LaS<sub>5</sub> in Cmcm, #63 was studied in r2SCAN+D4, where its formation energy equals -0.66 eV per atom.
Within r2SCAN+rVV10, TlLaTiO4 in P4/nmm is found to have a bulk modulus of 76 GPa.
Sb<sub>2</sub>Sc<sub>3</sub>Te in I4/mmm, #139 was studied in DFT-r2SCAN, where its shear modulus equals 43 GPa and its Young's modulus equals 106 GPa.
Within r2SCAN+DMFT at 600 K with no U on the anions and a fixed double counting, CoTe<sub>4</sub>Ti<sub>2</sub> in C2/m, #12 is found to have a daylight transmittance of a metal's 10 nm film by DMFT of 34 %, a paramagnet's gap in DMFT's optics of 0.0 eV, a weight of the conductivity under 0.5 eV by DMFT, as a share of the bands' of 60 %, an absorption coefficient at 5000 nm by DMFT of 15.9 per μm, a reflectance at 5000 nm by DMFT of 73 % and a solar absorptance of a flat surface by DMFT of 56.7 %.
Within r2SCAN+rVV10, ordered Cu<sub>3</sub>Ta<sub>0.5</sub>Nb<sub>0.5</sub>Te<sub>4</sub> in P-4m2, #115 is found to have a volume of 25.7 Å³ per atom.
Within HSE06, on the structure from r2SCAN, β-NaFeO2-type lithium indium disulfide is found to have an electronic permittivity in HSE06 of 4.46.
SrPd2Al in Pmmn was studied in DFT-r2SCAN, where its spin polarisation of the current, negative for the minority spin equals 0.00 %, its lowest plasma frequency of any direction equals 2.24 eV, its highest plasma frequency of any direction equals 5.58 eV, its resistivity times mean free path equals 18.9 10⁻¹⁶ Ω m², its resistivity times mean free path, along the best axis equals 13.6 10⁻¹⁶ Ω m² and its resistivity times mean free path, along the worst axis equals 50.1 10⁻¹⁶ Ω m².
Within DFT-HSE06, ordered Mg<sub>0.8</sub>Hg<sub>0.2</sub>S in R3m, #160 is found to have a lattice thermal conductivity along a at 300 K by the Boltzmann equation in HSE06 of 10.86 W/(m K), a lattice thermal conductivity along b at 300 K by the Boltzmann equation in HSE06 of 10.86 W/(m K), a lattice thermal conductivity along c at 300 K by the Boltzmann equation in HSE06 of 1.58 W/(m K), a free path beyond which half of the heat is carried at 300 K by the Boltzmann equation in HSE06 of 24.9 nm, a mean lattice thermal conductivity with one isotope of each element at 300 K by the Boltzmann equation in HSE06 of 8.09 W/(m K) and a share of the heat-carrying phonons' scattering that is by four-phonon collisions in HSE06 at 300 K of 18.2 %.
Within r2SCAN+rVV10, Bi<sub>2</sub>Cs<sub>5</sub>Sb<sub>2</sub> in C2/m, #12 is found to have a spin polarisation of the current, negative for the minority spin of 0.00 %, a root-mean-square Fermi velocity of 1.99 10⁵ m/s, a lowest plasma frequency of any direction of 1.01 eV, a resistivity times mean free path of 82.7 10⁻¹⁶ Ω m², a resistivity times mean free path, along the best axis of 70.8 10⁻¹⁶ Ω m² and a resistivity times mean free path, along the worst axis of 94.8 10⁻¹⁶ Ω m².
O<sub>7</sub>Sn<sub>2</sub>Sr<sub>3</sub> in Cmc2<sub>1</sub>, #36 was studied in strained cells' stresses (r2SCAN), where its longitudinal modulus, as AMSET was given it equals 224 GPa.
Within optB86b-vdW, Lu<sub>2</sub>Se in P6<sub>3</sub>/mmc, #194 is found to have a volume of 25.3 Å³ per atom.
orthorhombic trinickel bis(arsenate) (temperature: 300, grain: 50, mass of: Ni, mass: 138.9) was studied in Boltzmann equation in r2SCAN+U, with Ni's mass set to 138.9, where its mean width of the phonons, as a share of their frequency, at 300 K by the Boltzmann equation in r2SCAN+U, with one element's mass changed equals 1.42 %, its share of the lattice thermal conductivity that is tunnelling between modes at 300 K by the Boltzmann equation in r2SCAN+U, with one element's mass changed equals 2.24 %, its share of the heat-carrying phonons' scattering that is by four-phonon collisions at 300 K by the Boltzmann equation in r2SCAN+U, with one element's mass changed equals 3.4 % and its free path beyond which half of the heat is carried at 300 K by the Boltzmann equation in r2SCAN+U, with one element's mass changed equals 113.7 nm.